{"compound": "AgYOTe", "space_group": "P4/nmm, #129", "method": "r²SCAN", "shear modulus μ [GPa]": 37, "E [GPa]": 97}
{"compound": "VRbCl6", "space_group": "C2/c, #15", "method": "r²SCAN", "r2SCAN electronic dielectric constant": 5.46}
{"compound": "K7Ba5Cu7O12", "space_group": "Amm2", "method": "HSE", "aa component of the lattice thermal conductivity tensor at 300 K (phonon Boltzmann equation, DFT-HSE06) [W m⁻¹ K⁻¹]": 1.25, "κph,b (300 K, HSE06 BTE) [W m⁻¹ K⁻¹]": 1.01, "HSE06 κph(300 K) along the crystallographic c axis from the Peierls–Boltzmann equation [W m⁻¹ K⁻¹]": 1.05, "thermal-conductivity-weighted median phonon mean free path at 300 K from HSE06 BTE calculations [nm]": 44.3, "direction-averaged LTC in the isotopically pure limit at 300 K (phonon BTE at the HSE06 level) [W m⁻¹ K⁻¹]": 1.10, "τ_4ph⁻¹/τ_tot⁻¹ for heat-carrying phonons at T = 300 K (HSE06, Boltzmann equation) [%]": 13.1}
{"compound": "MnNiBiTlO6", "space_group": "Pc, #7", "system": "double counting: following, bands: r2scan, kelvin: 600, wavelength: 633", "method": "r2SCAN+DMFT at 600 K with no U on the anions", "R(633 nm) from DMFT [%]": 29, "optical absorption coefficient α at λ = 633 nm (DMFT) [per μm]": 11.6, "photon energy at which an insulator's DMFT absorption coefficient reaches 5 μm⁻¹ [eV]": 1.5, "solar absorptance αs of the 200 nm insulating film (DMFT) [%]": 64}
{"compound": "CaSiN2", "space_group": "I-42d, #122", "system": "gap: G0W0", "method": "r2SCAN with the gap of G0W0 from r2SCAN, with independent particles", "largest principal value of the long-wavelength refractive index n∞": 2.03, "single-oscillator energy E0 [eV]": 10.3}
{"compound": "Ga2La2PbBaO8", "space_group": "P2/m, #10", "system": "(001) slab", "method": "r²SCAN", "E_surf [J/m^2]": 0.62}
{"compound": "PtIr2Ni2", "space_group": "I4/mmm, #139", "method": "r²SCAN", "mass density [g cm⁻³]": 17.68, "cohesive energy Ec [eV/atom]": 5.87, "Fermi-level density of states [per eV per atom]": 1.116}
{"compound": "W4Al3CoY4O24", "space_group": "P1, #1", "method": "HSE", "theoretical band gap [eV]": 3.76}
{"compound": "CuTa2C", "space_group": "P6_3/mmc, #194", "method": "GGA-PBEsol", "shear modulus μ [GPa]": 79, "E [GPa]": 211}
{"compound": "LiNaKAs", "space_group": "P-3m1, #164", "method": "HSE", "aa component of the lattice thermal conductivity tensor at 300 K (phonon Boltzmann equation, DFT-HSE06) [W m⁻¹ K⁻¹]": 1.85, "κph,b (300 K, HSE06 BTE) [W m⁻¹ K⁻¹]": 1.85, "HSE06 κph(300 K) along the crystallographic c axis from the Peierls–Boltzmann equation [W m⁻¹ K⁻¹]": 1.30, "thermal-conductivity-weighted median phonon mean free path at 300 K from HSE06 BTE calculations [nm]": 9.4, "direction-averaged LTC in the isotopically pure limit at 300 K (phonon BTE at the HSE06 level) [W m⁻¹ K⁻¹]": 1.68, "τ_4ph⁻¹/τ_tot⁻¹ for heat-carrying phonons at T = 300 K (HSE06, Boltzmann equation) [%]": 11.8}
{"compound": "antifluorite Li2S", "system": "temperature: 300, grain: 20", "method": "Boltzmann equation in the hybrid HSE06", "HSE06-BTE ⟨κl⟩ at 300 K [W m⁻¹ K⁻¹]": 13.09, "phonon thermal conductivity κph in the direction where it is lowest, from the Boltzmann equation with HSE06 at 300 K [W m⁻¹ K⁻¹]": 13.09, "κL,max/κL,min at 300 K (HSE06, BTE)": 1.00, "avg. phonon linewidth/frequency (300 K, BTE, HSE06) [%]": 1.66, "relative weight of the Wigner coherence term in κ_lat at 300 K (BTE with the HSE06 hybrid functional) [%]": 2.02, "HSE06 mean lattice thermal conductivity κ_lat at 300 K including boundary scattering in 20 nm grains [W m⁻¹ K⁻¹]": 6.4}
{"compound": "Co2MgO4", "space_group": "R3m, #160", "method": "r²SCAN", "mass density [g cm⁻³]": 5.12, "energy relative to competing phases [meV atom⁻¹]": 62, "cohesive energy Ec [eV/atom]": 4.99}
{"compound": "Al5Ni4Mn7", "space_group": "P-43m, #215", "system": "(110) slab", "method": "r²SCAN", "E_surf [J/m^2]": 1.65}
{"compound": "BeGa2ThN4", "space_group": "P3121", "method": "r²SCAN", "ε(0)": 28.1}
{"compound": "Bi2Ca3O6", "space_group": "P2_1/c, #14", "method": "r²SCAN", "enthalpy of formation [eV/atom]": -2.24}
{"compound": "Cu2YSi2", "space_group": "I4/mmm, #139", "system": "spin-orbit: if heavy", "method": "phonons alone in r2SCAN, at 300 K", "r2SCAN electron-phonon resistivity at 300 K, SOC-corrected where applicable [μΩ·cm]": 9.88, "electronic mean free path ℓ at T = 300 K from r²SCAN, with any spin–orbit coupling correction included [nm]": 17.0}
{"compound": "PdS2", "space_group": "P2_1/c, #14", "system": "temperature: 600, bands: hse06, carriers: electrons, doping: 19", "method": "r2SCAN's bands fitted to HSE06's (with spin-orbit coupling)", "Eg used (HSE06+SOC) [eV]": 1.09}
{"compound": "Sc8C3S5", "space_group": "R-3m, #166", "method": "r²SCAN", "magnetic moment [μB per atom]": 0.00}
{"compound": "NaGaSb4", "space_group": "C2", "method": "r2SCAN+rVV10", "mass density [g cm⁻³]": 5.36, "cohesive energy Ec [eV/atom]": 2.71}
{"compound": "ordered Sr0.5Ca0.5Ta1.5Nb0.5Si4O14", "space_group": "P1, #1", "method": "r²SCAN", "r2SCAN electronic dielectric constant": 3.07}
{"compound": "NaI", "space_group": "P6_3/mmc, #194", "method": "r²SCAN", "enthalpy of formation [eV/atom]": -1.47, "experiment": "NaI (Fm-3m): formation enthalpy = -288 kJ/mol (298 K)"}
{"compound": "AsTeSe4", "space_group": "C2/m", "system": "(100) surface", "method": "r2SCAN+D4", "WF [eV]": 5.54}
{"compound": "ThSiH2", "space_group": "P3m1, #156", "method": "r²SCAN", "volume per atom [Å3/atom]": 14.9}
{"compound": "ScAsS", "space_group": "P3m1, #156", "method": "r²SCAN", "cohesive energy Ec [eV/atom]": 4.74, "Fermi-level density of states [per eV per atom]": 0.212}